Calculated properties

According to HSE06, Cu on Si's site in diamond cubic Si (Fd-3m) (charge -2, spin 1/2, about Cs symmetry, nucleus: Si with 4 Si at 2.36 to 2.37 Å, 5.72 Å from the atom with the most spin, mean of 2 alike) has a Voronoi spin population of the atom of 0.038 electrons, a s-orbital spin population in the atom's PAW sphere of 0.003 electrons, a local p-channel spin population (PAW-sphere projection) of 0.012 electrons and a Nd↑ − Nd↓ in the atom's PAW sphere of 0.002 electrons.